Simulation summary

According to DFT (r2SCAN), a neutral Cl interstitial in TlHgInCl6 (space group P312) (27-atom cell) has a max. displacement of host atoms of 0.626 Å.
According to DFT (PBEsol), an As substitutional on O (2-fold site) in wolframite-type VInO4 (space group #13) (1 out of 16) (remark: doubtful) has a theoretical maximum gap around the Fermi energy of 0.800 eV.